When wurtzite MgSe (biaxial ε_∥ = -1%, (0001) plane) is calculated with PET-MAD-S 1.6 (machine-learned potential), the atomic volume is 26.1 Å3/atom.